Q: What does r²SCAN+rVV10 give for monoclinic C10H13BiI2O2 (No. 15)?
A: The electron effective mass along c is 2.9 m₀ and the conduction-band effective mass along b is 8.4 m₀.

Task: estimate the r²SCAN + SOC result for orthorhombic rubidium thallium telluride (Rb3TlTe2) (No. 72).
Answer: spin-splitting energy ΔE (VB) 0.00 meV, VB spin-splitting coefficient α 0.00 eV Å, SOC-induced conduction-band spin splitting 0.00 meV and coefficient α of the linear-in-k spin splitting in the conduction band 0.00 eV Å

Q: What does r²SCAN+rVV10 give for Cs2HgNbCl6 (C2/m)?
A: The enthalpy of formation is -1.7 eV per atom.

Q: What does r²SCAN shifted to the HSE06 gap give for monoclinic copper indium fluoride (CuInF5) (No. 15)?
A: The direct optical absorption onset E_onset at 1 μm⁻¹ is 4.96 eV, the calculated optical absorption onset relative to Eg is 0.12 eV, the direct optical absorption onset E_onset at 10 μm⁻¹ is 5.94 eV, the coefficient of direct absorption for 589 nm light is 0.00 per μm and the theoretical maximum power conversion efficiency of a 0.5 μm thick solar cell from direct absorption is 0.0 %.

Task: estimate the r²SCAN result for Sb3O(PO4)3 (P21/m).
Answer: average net Bader charge per Sb atom 2.48 e, average net Bader charge per P atom 3.88 e and average net Bader charge per O atom -1.47 e

Task: estimate the r²SCAN result for tetragonal Ba3Sc2O5Te (No. 123).
Answer: Bader volume averaged over Ba sites 24.1 Å³, Bader volume averaged over Sc sites 9.2 Å³, Bader volume averaged over O sites 14.8 Å³ and Bader volume averaged over Te sites 44.9 Å³

Q: What does r²SCAN+rVV10 give for C22H34Co2N2O20 (P-1)?
A: The spontaneous magnetization is 0.10 T.

Q: What does r²SCAN shifted to the HSE06 gap give for triclinic potassium mercury palladium fluoride (KHg2PdF8) (No. 2)?
A: The direct optical absorption onset E_onset at 1 μm⁻¹ is 3.34 eV, the calculated optical absorption onset relative to Eg is 0.06 eV, the direct optical absorption onset E_onset at 10 μm⁻¹ is 4.69 eV, the coefficient of direct absorption for 589 nm light is 0.00 per μm and the theoretical maximum power conversion efficiency of a 0.5 μm thick solar cell from direct absorption is 1.1 %.

Task: estimate the r²SCAN+U result for orthorhombic barium nickel fluoride (Ba2NiF6) (No. 64).
Answer: Nv at 300 K 1.4e+21 cm⁻³, E(VB) − E(VB−1) in the spin channel of the valence-band maximum 0.00 eV and energy offset to the valence-band maximum of the other spin channel 0.33 eV

Task: estimate the r²SCAN result for rhombohedral Ba2Pd6SiSb (No. 166).
Answer: cell volume per atom 23 Å³/atom

Q: What does r²SCAN give for AgAu3Ga (P21/m)?
A: The average net Bader charge per Ag atom is 0.18 e, the average net Bader charge per Au atom is -0.29 e and the average net Bader charge per Ga atom is 0.69 e.

Task: estimate the r²SCAN result for hexagonal ytterbium silicide (Yb5Si3) (No. 193).
Answer: density of electronic states at εF 2.70 per eV per atom